DFT results

Formula; Symmetry; Case; Theory; Remark; Result; expt.
Si2SnGe; Cc, monoclinic; +2% axial strain along [001] at fixed cross-section; HSEsol; -; lowest optical-branch frequency at the BZ center (negative for an imaginary mode) 80.90 cm⁻¹; -
MgZnSSe; R3m, rhombohedral; (10-10)-plane biaxial strain: -2.4%, cell clamped out of plane; optB86b-vdW+U; -; "E_strain 12.10 meV/atom; mean in-plane stress (negative in compression) -3.581 GPa"; -
FeO; Cmcm; -; hybrid DFT (HSE06); -; net spin moment 0.00 Bohr magnetons per atom; -
ZrNi4Ag; F-43m, cubic; ε_biax = +2.4% in the (001) plane; DFT (r2SCAN); -; bulk resistivity at room temperature 13.5 μΩ cm; -
Pd6Au2Mg3Cd; I4mm; on the lattice of Pd6Au2Zn3Cd; SevenNet-0 (machine-learned potential); doubtful: it relaxed to a cell whose proportions differ from the given one's by over 8%; lowest optical-branch frequency at the BZ center (negative for an imaginary mode) 47.91 cm⁻¹; -
Ag4Pd4Ge; I4/mmm, tetragonal; using the Cu4Ag4Ge cell parameters; BLYP; -; calculated band-gap energy 0.00 eV; -
YGaO2S; P4mm; -; SevenNet-0 (machine-learned potential); -; E_f -2.28 eV/atom; -
α′-Ag3In; Pm-3m; -; PET-MAD-S 1.6 (machine-learned potential); -; lowest optical-branch frequency at the BZ center (negative for an imaginary mode) 92.61 cm⁻¹; -
InAu2AsS4; P1, triclinic; -; HISS; -; calculated band-gap energy 2.03 eV; -
Sr2Ir3Ge; R-3m, rhombohedral; -; vdW-DF-cx; -; DOS within ~0.2 eV of EF 0.686 states/eV per atom; -
Ta3Nb; Fm-3m; -; PET-OMAD-S (machine-learned potential); without LO-TO splitting; highest-frequency Γ mode without LO–TO splitting 183 cm⁻¹; -
LiYTe2; I4_1/amd, tetragonal; -; DFT-PBEsol; -; "reciprocal of the direction-averaged inverse hole effective mass 0.316 m0; Voigt–Reuss–Hill shear modulus 25.16 GPa; polycrystalline Young's modulus (Hill) 62.72 GPa; elastic constant C11 112.2 GPa; elastic constant C12 18.59 GPa"; -
CdAuSn; F-43m; -; DFT (r2SCAN); -; volume per atom 23.4 A^3/atom; -
Mg5Au3; Cmmm, orthorhombic; -; DFT (LDA); -; DOS within ~0.2 eV of EF 0.283 states/eV per atom; -
ZnTiF6; Fm-3m, cubic; -; DFT-PBEsol; -; "Voigt–Reuss–Hill shear modulus 34.85 GPa; polycrystalline Young's modulus (Hill) 92.82 GPa; elastic constant C11 191.3 GPa; elastic constant C12 42.33 GPa; elastic constant C44 19.79 GPa"; -
rhombohedral Sb2Te3; R-3m, rhombohedral; -; DFT (LDA); doubtful: the gap is so narrow that the bands may be crossed or inverted; calculated band-gap energy 0.08 eV; band gap = 0.3 eV (tetradymite, 298 K)